Simulation summary

1T-HfSe2 (space group P-3m1), sheet, 2 layers
functional: LDA+SOC
electron affinity: 5.29 eV

HfGe2 (space group Cmcm), (001) surface, 9.4 Å film
functional: r2SCAN
work function: 4.32 eV